formula & symmetry & method & remark & reaction energy for O₂ evolution [eV per molecule] \\
\hline
Cs₂RbMnO₄ & P2₁/m & r²SCAN+U & the crystal is unstable & 5.70 \\